Q: What does scalar-relativistic ωB97M-V give for an isolated pair of neutral N and As atoms (lowest electronic state found, relative to the separate atoms) (remark: not checked against measurements)?
A: The interaction energy (0.125 Å apart) is 10920.6 eV, the interaction energy (0.15 Å apart) is 7859.0 eV, the interaction energy (0.2 Å apart) is 4479.0 eV, the interaction energy (0.25 Å apart) is 2834.1 eV, the interaction energy (0.3 Å apart) is 1930.8 eV and the interaction energy (0.35 Å apart) is 1325.6 eV.

Task: estimate the scalar-relativistic PBE0 result for a free pair of neutral aluminum and iron atoms (state: lowest found, energy reference: free atoms) (remark: not checked against measurements).
Answer: interaction energy (1 Å apart) 56.32 eV, interaction energy (1.1 Å apart) 35.60 eV, interaction energy (1.2 Å apart) 22.64 eV, interaction energy (1.3 Å apart) 14.60 eV, interaction energy (1.4 Å apart) 9.467 eV and interaction energy (1.5 Å apart) 5.907 eV

Task: estimate the scalar-relativistic PBE0 result for a free pair of neutral helium and arsenic atoms (state: lowest found, energy reference: free atoms) (remark: not checked against measurements).
Answer: interaction energy (2.2 Å apart) 0.523 eV, interaction energy (2.4 Å apart) 0.282 eV, interaction energy (2.6 Å apart) 0.150 eV, interaction energy (2.8 Å apart) 0.078 eV and interaction energy (3 Å apart) 0.039 eV

Q: What does scalar-relativistic MP2 give for an isolated pair of neutral Pd and Os atoms (lowest electronic state found, relative to the separate atoms) (remark: not checked against measurements; lacks spin-orbit coupling, which matters here; less sure, as one determinant describes the pair poorly)?
A: The interaction energy (1.8 Å apart) is 3.427 eV.

Task: estimate the scalar-relativistic CCSD(T) result for a free pair of neutral germanium and yttrium atoms (state: lowest found, energy reference: free atoms) (remark: not checked against measurements).
Answer: interaction energy (0.4 Å apart) 3760.3 eV, interaction energy (0.45 Å apart) 2681.7 eV, interaction energy (0.5 Å apart) 1978.5 eV, interaction energy (0.6 Å apart) 1089.4 eV, interaction energy (0.7 Å apart) 606.7 eV and interaction energy (0.8 Å apart) 362.7 eV

Task: estimate the scalar-relativistic Hartree-Fock result for an isolated pair of neutral Sb and Te atoms (lowest electronic state found, relative to the separate atoms) (remark: not checked against measurements).
Answer: interaction energy (1.4 Å apart) 61.85 eV, interaction energy (1.5 Å apart) 42.34 eV, interaction energy (1.6 Å apart) 28.82 eV, interaction energy (1.8 Å apart) 12.60 eV, interaction energy (2 Å apart) 4.689 eV and interaction energy (2.2 Å apart) 1.149 eV

Q: What does scalar-relativistic PBE0 give for a free pair of neutral aluminum and chlorine atoms (state: lowest found, energy reference: free atoms) (remark: not checked against measurements)?
A: The interaction energy (0.4 Å apart) is 1080.5 eV, the interaction energy (0.45 Å apart) is 797.7 eV, the interaction energy (0.5 Å apart) is 587.7 eV, the interaction energy (0.6 Å apart) is 336.4 eV, the interaction energy (0.7 Å apart) is 206.5 eV and the interaction energy (0.8 Å apart) is 134.4 eV.

Task: estimate the scalar-relativistic LDA result for a free pair of neutral sulfur and ruthenium atoms (state: lowest found, energy reference: free atoms) (remark: not checked against measurements).
Answer: interaction energy (0.6 Å apart) 732.7 eV, interaction energy (0.7 Å apart) 443.7 eV, interaction energy (0.8 Å apart) 273.4 eV, interaction energy (0.9 Å apart) 164.2 eV, interaction energy (1 Å apart) 97.53 eV and interaction energy (1.1 Å apart) 58.10 eV